DFT results

* clean Ru(0001) surface, HfI4 adsorbed on a full inhibitor layer of butylphosphonic acid (bound by BuPO3H2 → PC4H10O3* + ½ H2; 5.7 per nm²), less one molecule per cell,, supercell area 1.57 nm², p_gas = 10 Pa: transition-state theory on rev-vdW-DF2//r2SCAN+rVV10 (remark: not checked against measurements; the reference layer relaxed to a lower form; with estimated vibrations) log10 of the equilibrium fractional coverage by the intact molecule, ignoring reactions (250 °C) -10.5
* a-Ta2O5 with a surface OH coverage of 4.7 per nm², dicarbonyl(cyclopentadienyl)(ethyl)ruthenium adsorbed, supercell area 1.27 nm², p_gas = 10 Pa: transition-state theory on optB88-vdW//r2SCAN+rVV10 (remark: not checked against measurements; one patch of a glass that a learned potential made; the slab has a lower form) log10 of the equilibrium fractional coverage by the intact molecule, ignoring reactions (250 °C) -2.7